compound & symmetry & functional & remark & result \\
\hline
AlB2-type TiB2 & P6/mmm & r²SCAN & - & phonon-limited resistivity at 300 K along the best direction in r2SCAN, with any correction for spin-orbit coupling 6.21 μΩ cm \\
CsAu$_{2}$Sn$_{2}$ & C2/m, monoclinic & Eliashberg theory (on r²SCAN's linear response, with PBEsol's spin-orbit correction) & - & Sommerfeld coefficient γ in r2SCAN, with any correction for spin-orbit coupling 4.16 mJ/(mol K²); superconducting temperature by anisotropic Eliashberg theory in r2SCAN, with any correction for spin-orbit coupling 0.0 K; electron-phonon coupling λ 0.33; superconducting temperature by isotropic Eliashberg theory 0.0 K; product of λ and the phonons' mean square energy in r2SCAN, with any correction for spin-orbit coupling 29 meV²; logarithmic mean energy of the phonons that couple in r2SCAN, with any correction for spin-orbit coupling 6.8 meV \\
Gd$_{4}$AsSe$_{3}$ & I4/mmm, tetragonal & r²SCAN & - & shear modulus 47 GPa; Young's modulus 117 GPa \\
KAlSb$_{4}$ & Pnma, orthorhombic & r²SCAN & - & energy of formation -0.33 eV per atom \\
LiCuV2O6 & R3 & r²SCAN+U & - & net moment 0.00 μB per atom \\
ZnSn$_{2}$ & I4/mcm, tetragonal & r²SCAN+rVV10 & - & computed band gap 0.00 eV \\
Ti4AlN2 & Cmcm & r²SCAN & - & London penetration depth without defects in r2SCAN, with any correction for spin-orbit coupling 74 nm; coherence length without defects in r2SCAN, with any correction for spin-orbit coupling 1858 nm; product of λ and the phonons' mean square energy in r2SCAN, with any correction for spin-orbit coupling 528 meV²; logarithmic mean energy of the phonons that couple in r2SCAN, with any correction for spin-orbit coupling 31.6 meV; depairing current density without defects 1 MA/cm² \\
Cu$_{2}$GaS$_{3}$ & Cc, monoclinic & Boltzmann equation in r²SCAN & without scattering by electrons; metallic, and in good metals electrons carry most of the heat; the lattice part leaves out scattering by electrons, so may be too high & ratio of the best direction's lattice thermal conductivity to the worst's at 300 K by the Boltzmann equation in r2SCAN 1.16; lattice thermal conductivity in its worst direction at 300 K by the Boltzmann equation in r2SCAN 15.89 W/(m K); mean lattice thermal conductivity in r2SCAN at 300 K 16.88 W/(m K) \\